First-principles data

We ran PET-OMat-S (machine-learned potential) on Zr2Ru3IrSi2Ge in Amm2 and found that its lowest zone-centre optic mode frequency (negative when imaginary) is 68.61 1/cm.